Simulation summary

formula, symmetry, case, method, remark, isotropic ²⁹Si hyperfine coupling a [MHz], axial ²⁹Si hyperfine coupling b (A∥ = a + 2b) [MHz]
4H-SiC, P63mc, "B on Si's site next to a vacancy of C, 4H polytype, charge 0, spin 1/2, on the hexagonal site of C and the quasi-cubic site of Si, about Cs symmetry, nucleus: Si with 3 C at 1.88 Å, with the most spin", PBEsol on HSE06 geometries, the isotropic part lacks core polarization, -313, -44.0
diamond cubic Si, -, "indium–aluminum complex (In_Si–Al_Si), charge -1, spin 1/2, about C3v symmetry, nucleus: Si with 4 Si at 2.35 to 2.36 Å, 5.81 Å from the atom with the most spin, mean of 3 alike", HSE06, the isotropic part lacks core polarization, -9.03, -1.57
β-Si3N4, -, "carbon–carbon complex (C_N–C_N), charge -1, spin 1/2, on the N site with 3 Si at a mean 1.73 Å and the N site with 3 Si at a mean 1.73 Å, about C3h symmetry, nucleus: Si with 4 N at 1.70 to 1.74 Å, 4.3 Å from the atom with the most spin, mean of 3 alike", DD-PBE0 on HSE06 geometries, this charge is never the stable one; the isotropic part lacks core polarization, 2.62, 0.17
α-quartz SiO2, P3221, "Nb on Si's site, charge 0, spin 1/2, about C2 symmetry, nucleus: Si with 4 O at 1.61 Å, 3.22 Å from the atom with the most spin, mean of 2 alike", DD-PBE0 on HSE06 geometries, the isotropic part lacks core polarization, -4.23, -0.79